Simulation summary

Crystal & Symmetry & Method & Lowest Γ-point phonon frequency excluding acoustic modes (imaginary reported as negative) [cm^-1] \\
\hline
RbKNaSb & F-43m & PET-OMat-S (machine-learned potential) & 59.27 \\
NbMoO4 & I-4m2 & DFT (PBEsol) & 152.9 \\
BaSrPt & F-43m & SevenNet-l3i5+D3(BJ) (machine-learned potential) & 73.65 \\
CaLa2ZrO6 & R-3 & MACE-MPA-0 (machine-learned potential) & 92.33 \\
TaRuO4 & I4_1md & MACE-MPA-0 (machine-learned potential) & 110.9 \\
Ti2Pt2Pd & P4/mbm & EAM (force field) & -71.68 \\
Ti8Ta6Al & R-3 & DFT (PBEsol) & 75.45 \\
V2FeNiSn2 & I-42d & r2SCAN meta-GGA & 82.13 \\
Ti7Sn4 & R-3m & PET-OMAD-S (machine-learned potential) & 69.81 \\
TiPdNiGa & F-43m & DFT (PBEsol) & 91.26 \\
IrCo4Ag3 & P3m1 & SevenNet-l3i5 (machine-learned potential) & 26.17 \\
BaCu2In & P6_3/mmc & DFT (PBEsol) & 34.18 \\
CaIrFeGe2 & I-4m2 & DFT (PBEsol) & 109.6 \\
ScAuSnS2Se & Cmcm & DFT (PBEsol) & -28.73 \\
Ti2NiAl & I4/mmm & DFT (PBEsol) & 119.7 \\
Ba2PdPH & P2_1/m & DFT (PBEsol) & 54.52 \\
PtPS & P213 & PET-OMat-S (machine-learned potential) & 83.42 \\
Zr2AuZn & P4/mmm & DFT (PBEsol) & 89.39 \\
MnCo3Al2 & P4/mmm & r2SCAN meta-GGA & 159.9 \\
ordered In0.4Ga0.2Al0.4As & Imm2 & DFT (PBEsol) & 45.65 \\
Hf2Au3 & P4/nmm & PET-OMat-S (machine-learned potential) & 42.42 \\
Fe5Co4 & I4/mmm & DFT (PBEsol) & 123.6 \\
AgSbS2 & Pnma & PET-OMAD-S (machine-learned potential) & 19.63 \\
ScInSnF6 & P3 & rVV10 & 64.15 \\